DFT results

formula	symmetry	system	functional	remark	direct multiphonon capture cross-section at 300 K (electron capture at charge +1) [cm²]
monoclinic HfO2	#14	Ni(i), spin-polarized, total moment 1 μB at charge state +1 and 0 μB at charge state 0	r2SCAN + one-dimensional multiphonon theory with HSE06 coupling	a lower electronic state was found; one vibration describes it poorly; other routes probably dominate; such values missed their lab check badly, and real capture can be far faster	2.5e-16
4H-SiC	-	(O(C) + H(i)) complex, at the k site of the C sublattice, magnetization 0 μB (charge state +1) and 1 μB (charge state 0), metastable geometry in charge state +1	r2SCAN + one-dimensional multiphonon theory with HSE06 coupling	from an extrapolated curve; near or past the s-wave limit, so it only shows fast capture; such values missed their lab check badly, and real capture can be far faster	1.3e-13